compound & symmetry & functional & calculated E_g (direct) [eV] & density [g/cm3] & energy relative to the most stable decomposition products [meV/atom] \\
\hline
scandium vanadium oxide Sc₂V₃O₆ & C2/m, No. 12 & DFT-HSE06 & 2.47 & 4.70 & 36 \\